DFT results

## Cu$_{3}$Se$_{4}$ [No. 12]
r2SCAN results
states at the Fermi level: 0.53 per eV per atom

## C$_{26}$H$_{36}$Cd$_{2}$N$_{2}$S$_{6}$ [No. 2]
r2SCAN+rVV10 results
elastic constant (C24): -0.1 GPa
elastic constant (C25): -0.4 GPa
elastic constant (C26): 2.5 GPa
elastic constant (C34): -4.2 GPa
elastic constant (C35): -2.8 GPa
elastic constant (C36): 3.4 GPa